Computed values

Compound	Symmetry	Case	Theory	Remark	Result
rhombohedral BaTiO$_3$	R3m, rhombohedral	W replacing Ti (WTi), in the growth that favours it most, with chemical potentials relative to the elements of 0 eV for W and -3.44 eV for Ti	r²SCAN with HSE06 band edges	not checked against measurements	ΔE$_f$(q = +2) with the Fermi energy at the VBM -6.20 eV; formation energy for E$_F$ in the middle of the band gap -2.24 eV
gas-phase Ni(dmap)2 + CH$_3$ ⟶ Ni(CH$_3$N(CH$_3$)CHCH(CH$_3$)O)(dmap) + CH$_4$	-	dmap: 1-dimethylamino-2-propoxide	ωB97X-D3(BJ) (ωB97X-V for some structures)	spin-contaminated	ΔS$_{rxn}$ at 298 K and 1 bar 30.7 J/(mol K); zero-point vibrational energy contribution to the heat of reaction -2.3 kJ/mol
clean m-HfO$_2$($\bar{1}$11)	-	N atom (in C2H6N; bonded to 2 C, and to Hf of the surface) of the adsorbed product of the step Ta(NMe2)5 → Ta(NMe2)4* + NMe2*, coverage 0.76 per nm²	r²SCAN on r²SCAN+rVV10 geometries	the product may have lower forms	net Bader charge of the nitrogen atom in the ground state -1.29 e; QTAIM charge of N in the presence of the core hole, including the hole's charge -1.19 e; Bader electrons gained by the adsorbate upon core-hole creation (overestimates the charge transfer) 0.28
β-Si$_3$N$_4$(0001) with 6.0 Si-H and 6.0 NH per nm²	-	etch step (*N)2(*NH)SiH + HF(g) → (*N)2SiHF···*NH2 (HF adding across the Si-N back bond (to *NH)), 1.50 nm² cell	HSE06-D3(BJ)//r²SCAN+rVV10	-	calculated HOMO–LUMO gap of the thin slab before the step, including surface states 4.91 eV; vacuum-aligned HOMO level of the starting slab -5.74 eV; lowest unoccupied level of the slab relative to the vacuum level before reaction -0.83 eV; calculated band gap of the thin slab at the transition state, including surface states 4.97 eV; calculated electronic band gap of the product-adsorbed thin slab, with surface states included 4.97 eV
aqueous oxidation of the Si-As bond of SiF3-AsH2 (a cluster model of arsenic-doped silicon) by H2O2	-	3 further explicit waters, etchant at 1 mol/L, multistep oxidation	LC-ωPBE-D3(BJ)/SMD//B3LYP-D4	this method missed its lab check	largest free energy barrier at 25 °C measured from the reactants or any preceding minimum 85.0 kJ/mol; log₁₀(k$_{TST}$/s⁻¹) per bond (25 °C, [etchant] = 1 M) -2.1
clean Ru(10$\bar{1}$0)	-	recoil ejection of Ru from the surface, kick 25° from the outward normal at a random open azimuth to the Ru atom, which has 8 Ru-Ru bonds to the surface and is outermost, 0.92 nm² cell at 0 K, one trajectory after a recoil of 11.24 eV	r²SCAN molecular dynamics	-	normal kinetic energy of the Ru atom at 12.9 fs 8.32 eV; normal kinetic energy of the Ru atom at 25.44 fs 7.16 eV; normal kinetic energy of the Ru atom at 41.23 fs 5.58 eV; normal kinetic energy of the Ru atom at 56.03 fs 4.23 eV; normal kinetic energy of the Ru atom at 75 fs 2.98 eV; normal kinetic energy of the Ru atom at 98.89 fs 1.98 eV
gas-phase reaction PtCl2 → PtCl + Cl	-	-	a collision-limit estimate on CCSD(T)//PBE0-D3(BJ) with Lindemann falloff	not checked against measurements; the program warned about an electronic state; spin-orbit coupling is treated only roughly	log10 of the upper limit to the rate constant in s⁻¹ at 300 °C in 100 Pa of N$_2$ -19.0
the product complex of the gas-phase silylation MoI4 + Si2H6 → Mo(SiH3)I3 + SiH3I	-	triplet	PBE0-D3(BJ)//ωB97X-D3(BJ)	not checked against measurements	relative enthalpy ΔH at 298 K (isolated reactants taken as zero) 0.4 kJ/mol
ZnO	P6$_3$mc, hexagonal	N_O at an (a+c)-type threading mixed dislocation, Burgers vector 1/3⟨11-23⟩, line along [0001], glide plane (1-100), lowest core structure found, one defect per 10.4 Å of line	HSE06 on r²SCAN geometries	not checked against measurements	ground-state charge of the core-segregated defect with E$_F$ at the middle of the band gap 2 e; stable q (bulk site, E$_F$ − E$_V$ = E$_g$/2) 0.00 e; core-site defect level (+2/0) above bulk E$_v$ 1.39 eV; core-site defect level (0/-1) above bulk E$_v$ 1.77 eV; Fermi level above the bulk VBM at which the defect in the bulk changes between charge states +1 and 0 0.01 eV; Fermi level above the bulk VBM at which the defect in the bulk changes between charge states 0 and -1 1.38 eV
MoN	Pnma, orthorhombic	vacancy-mediated migration of Sn, on Mo's site, paired with a vacancy of Mo, axes b < c < a, rich limits set by the pure elements or spontaneous vacancies, ignoring other compounds	r2SCAN	this method missed its lab check; the perfect host can distort, which makes this less sure; a structure wasn't relaxed in its final electronic state; diffusion in real samples may be far faster	diffusion activation energy at the equilibrium vacancy concentration under Mo-rich conditions 2.88 eV; diffusion activation energy at the equilibrium vacancy concentration under N-rich conditions 1.86 eV
substitutional N on an O site near the amorphous Al$_2$O$_3$/amorphous In$_3$GaZn$_2$O$_8$ interface	-	2.4 Å into the amorphous In3GaZn2O8 from interface 1, at a site bonded to 2 Ga + 1 Zn	HSE06	one site in one model	total spin moment in charge state +4 1 μ_B; distance from the N atom to its nearest bonded neighbor, O, in the +4 charge state 1.257 Å; net atomic charge on the N atom from IAO population analysis, charge state +4 0.12 e; max. Hirshfeld spin per atom (N, q = +4) 0.51 μ_B
an O vacancy near the interface of HfSiO4 on Si(001)	-	0.7 Å into the amorphous HfSiO4 from interface 2, the lower (001) face of Si against HfSiO4, at a site bonded to 2 Hf + 1 Si	HSE06	one site in one model; one charge is only metastable; this method missed its lab check	(+1/0) charge transition level above the Si VBM -0.12 eV; energy from the +1/0 defect level up to the conduction band minimum of silicon 1.25 eV; trap energy E$_T$ − E$_V$ for the +1/0 transition, with respect to the a-HfSiO$_4$ valence band 3.20 eV; CTL (+1/0) depth below the a-HfSiO$_4$ CBM 2.70 eV
rutile TiO$_2$	P4$_2$/mnm, tetragonal	Mo replacing Ti (MoTi), charge 0, spin 1, about C2h symmetry, nucleus: Mo with 6 O at 1.97 to 2.05 Å, part of the defect and with the most spin	PBEsol on HSE06 geometries	transition-metal guests' couplings missed their lab check; the orbital term is left out, and may be large	⁹⁵Mo Fermi-contact hyperfine constant 41.5 MHz; anisotropic ⁹⁵Mo hyperfine constant b (A∥ = a + 2b) -12.9 MHz
4H-SiC	-	Al replacing C (AlC), on the quasi-cubic site of C, net spin 0 μB at charge +5 and 1 μB at charge +4	DD-r²SCAN	it has rearranged away from the named sites; an unsure charge correction	mass-weighted displacement ΔQ between charge states +5 and +4 1.07 amu^½ Å; largest shift in atomic position between the relaxed +5 and +4 charge states 0.11 Å
Au	Fm$\bar{3}$m, cubic	unsupported 0.71-nm-thick nanosheet with (111) faces, made, 3 atomic layers, with 6.8 Cl atoms/nm² adsorbed in an ordered layer on the top face, 300 K, current along [1-21]	RPBE on rescaled r²SCAN geometries	not checked against measurements; the adsorbed atoms are so close that they probably repel and overlap	ballistic conductance per unit width 7.11 G₀/nm; ballistic conductance per unit area 0.757 ×10¹⁵ S/m²; per-area ballistic conductance ratio (G/A)/(G/A)_bulk 0.906; fraction of bulk conductivity at the same constant scattering time 0.678; ballistic conductance normalized to the clean-film value in the same crystallographic direction 0.873
clean Ir(111)	-	band of the rock of CH3 bonded to C (mixed with the bend of CH bonded to two C and Ir; 3 modes per cell) at the reacting site after the step Pt(MeCp)Me3 → Pt(MeCp)Me2* + Me*, 1.0 nm² cell	r²SCAN+rVV10	such values missed their lab check in r2SCAN+rVV10; other bonds also changed, which the equation doesn't show; the product may have lower forms	mean harmonic wavenumber weighted by IR intensity 1002 cm-1; harmonic frequency with H replaced by D 813 cm-1
amorphous In-Ga-Zn-O (In:Ga:Zn = 1:4:1)	-	O atom (bonded to 1 In, 2 Ga and 1 Zn; 3.85 Å from the defect) at an O vacancy holding one H (charge +1; as H on metal; the missing O was bonded to 1 In, 1 Ga and 1 Zn; nearest metals Ga at 2.1 Å, Zn at 2.1 Å, In at 2.7 Å, Ga at 2.7 Å and Zn at 3.1 Å)	HSE06 on r²SCAN geometries	such values missed their lab check; a learned potential made the glass	¹⁷O quadrupolar coupling constant C_Q 2.75 MHz
InP (space group F-43m) doped with 3.1×10²⁰ cm⁻³ Hg occupying 1.56% of the In sublattice	-	periodic array of neutral dopants, at the undoped r2SCAN+rVV10 lattice, no spin-orbit coupling	TASK on r²SCAN geometries	not checked against measurements	ΔE$_V$ on doping (host-core aligned) 0.089 eV; unfolded weight at the valence band edge E$_v$ 89 %; Hg contribution to the valence band maximum 3.6 %; conduction-band shift ΔE$_c$ relative to the undoped crystal, aligned at the host cores 0.017 eV; band-unfolding weight of the CBM state 100 %; Hg-projected weight of the conduction-band edge 0.6 %
aqueous-phase HF$_2$⁻ attack cleaving the Ge–N linkage of the GeF$_3$-NH$_2$ cluster representing an oxidized germanium nitride surface	-	3 further explicit waters, etchant at 1 mol/L, associative path	LC-ωPBE-D3(BJ)/SMD//B3LYP-D4	this method missed its lab check; no saddle was found, so a constrained structure stands in for it	Gibbs free energy of the first transition state (Ge-O bond formation) relative to the separated reactants at 25 °C 35.0 kJ/mol
dissociation of adsorbed Si$_2$Cl$_6$ into 2 SiCl$_3$* on Si-terminated NiSi$_2$(111) precovered with 5.2 CH$_2$CHCH$_2$ nm⁻²	-	1.15 nm² cell	harmonic transition-state theory on rev-vdW-DF2	this method missed its lab check on clean surfaces' barriers; the surface itself rearranges; the layer has a lower arrangement that the search missed; the barrier may be too high, as the path starts above the reactants' lowest state; the layer rearranges into a higher form than its reference, and a lower one may exist; the search may have missed a lower arrangement of the layer; the barrier may be too low, as DFT didn't follow the whole path; may be too fast, as any rise to the separated fragments isn't counted	log10 of the forward rate constant in s⁻¹ at 200 °C -56.3; log10 of the forward rate constant in s⁻¹ at 300 °C -44.4; log10 of the forward rate constant in s⁻¹ at 400 °C -36.0
substitutional N on an O site near the amorphous HfO$_2$/amorphous InGaZn$_4$O$_7$ interface	-	2.8 Å into the amorphous HfO2 from interface 2, at a site bonded to 3 Hf + 1 Zn, Fermi level at the VBM of amorphous InGaZn4O7, against N2 molecules and O2 molecules	r2SCAN	one site in one model; includes a wider rearrangement of the stack; not converged with the cell's size; not checked against measurements	E$_{form}$(q = +5) -0.17 eV; E$_{form}$(q = +4) 0.93 eV; E$_{form}$(q = +1) 3.66 eV
non-crystalline InGaZnO$_4$ carrying 6.9 OH per nm² of surface	-	C atom (in C8H18N2W; bonded to N and 3 C; one of 2 alike) of the adsorbed product of the step O-H* + O-W(NtBu)2(NMe2)* → (O)2W(NtBu)2* + HNMe2 (earlier: W(NtBu)2(NMe2)2 binds at O-H and loses NMe2 as HNMe2), coverage 0.86 per nm²	HSE06 ΔSCF on r²SCAN+rVV10 geometries	its lab check passed, but had no case like this; one small patch, and a learned potential made the glass; the surface is metastable, as it has a lower form; the product may have lower forms	C 1s core ionization energy (relative to the vacuum level of the surface with no adsorbate, calibrated using one experimental peak) 290.96 eV
amorphous In-Ga-Zn-O (In:Ga:Zn = 1:3:2)	-	O atom (bonded to 1 In, 1 Ga and 1 Zn; 3.51 Å from the defect) at an O vacancy (charge +2; the missing O was bonded to 1 In, 1 Ga and 2 Zn; nearest metals Ga at 2.0 Å, Zn at 2.1 Å, Zn at 2.5 Å, In at 2.7 Å and Ga at 3.5 Å)	r2SCAN	not checked against measurements; a learned potential made the glass; includes a lasting rearrangement of the glass; without the cell's charged background, about 0.2 eV higher per unit of positive charge; with the core hole its sign may differ	initial-state O 1s binding energy relative to the average for oxygen in the defect-free film -0.59 eV; change in the atom's initial-state O 1s binding energy on introducing the defect -0.10 eV
carbon-doped oxide (SiCOH) with one CH3 for every three Si (amorphous Si$_{30}$C$_{10}$O$_{55}$H$_{30}$ model)	-	reaction Si-CH3 + HBr → Si-Br + CH4 of one molecule with one Si-CH3 bond, at one 1.83 Å bond picked as typical, with the attacked Si bonded to 3 O and 1 C, and the leaving C to 3 H and 1 Si at angles of 110°, 110° and 112° to the bond, at the transition state	r²SCAN+rVV10	the glass is a bond-switching model	Bader charge on Si at the site of attack 3.16 e; Bader charge q(C) of the leaving atom -0.52 e; Bader charge of the molecule-derived Br -0.60 e; net atomic charge of the transferred H from Bader analysis 0.08 e
non-crystalline In-Zn oxide of metal composition In:Zn = 1:2	-	O atom (neighbours Zn at 1.95 Å (which has 4 O), Zn at 1.97 Å (4 O), In at 2.17 Å (5 O), In at 2.48 Å (6 O)), defect-free, quenched sample 6, 1 eV broadening, energy scale calibrated to ZnO's measured peak	LAK with a full core hole on r²SCAN geometries	such values missed their lab check; a learned potential made the glass	O K-edge absorption onset at a cross section of 0.25 Mb 531.34 eV; O K-edge XAS centroid (528–548 eV) 538.19 eV; 1st peak energy in O K-XANES (of 2 peaks) 533.8 eV; energy of the 2nd of 2 peaks in the O K-edge XANES 537.9 eV
amorphous In-Ga-Zn-O (In:Ga:Zn = 1:1:2)	-	Ga atom (bonded to 4 O; 3.97 Å from the defect) at an O vacancy (charge 0; the missing O was bonded to 1 Ga and 3 Zn; nearest metals Ga at 1.4 Å, Zn at 1.7 Å, Zn at 1.7 Å, Zn at 2.3 Å and Zn at 3.3 Å)	HSE06 on r²SCAN geometries	such values missed their lab check; a learned potential made the glass; the sign means little, as η is near 1	⁷¹Ga quadrupolar coupling constant C_Q 13.5 MHz
Ru-site Ni at the commensurate RuAl(110)/3C-SiC(111) heterointerface, Si-terminated on the SiC side	-	substituting for Ru 3.4 Å from the interface plane, one solute atom per 1.64 nm², matched at 13:20 surface cells, rotated by 16.1°, SiC strained by 0.8% and -1.3%	r2SCAN	not checked against measurements; an idealized interface, with no sites tried inside the SiC	E$_{seg}$ vs. substitutional solute in bulk RuAl (E$_{seg}$ < 0: segregation favored) -0.02 eV
PtCl2(CO)2 adsorbed on Si-terminated PtSi(011) (axes b < a < c) precovered with 2.5 H per nm²	-	1.58 nm² cell	rev-vdW-DF2	a pose with a barely broken bond is lower; an adsorbed state may be short-lived; it may split as it lands	longest Pt–Cl bond in the adsorbed species 2.63 Å
CHNH$_2$* dissociation into NH$_2$* and CH* on the Al/Ru-terminated RuAl(110) surface	-	-	rev-vdW-DF2	not checked against measurements	reaction energy E$_{rxn}$, non-interacting separate adsorbates -0.67 eV
5-layer stack of BN in Ab Ca Ab Bc Ca stacking	-	sites lettered from the bottom, anions in capitals	optB86b-vdW	not checked against measurements; this method probably binds layers somewhat too strongly	binding energy per interface between layers 25.54 meV/Å^2
MgZnO$_2$	Pmc2$_1$, orthorhombic	Rh replacing Zn (RhZn), an ordered alloy, with the pure elements as reservoirs	rev-vdW-DF2 with HSE06 band edges	not checked against measurements	formation energy for E$_F$ in the middle of the band gap 3.87 eV; energetically most favorable charge state, Fermi level halfway between VBM and CBM 1 e
Ni(tmeda)Cl2 adsorbed on Ni/Si-terminated NiSi(111) precovered with 3.9 I per nm²	-	1.54 nm² cell, tmeda: tetramethylethylenediamine	rev-vdW-DF2	-	sum of net atomic Bader charges over the adsorbate -0.56 e; Δφ on adsorption -1.27 eV; ω$_{max}$ of the adsorbate (harmonic) 3053 cm-1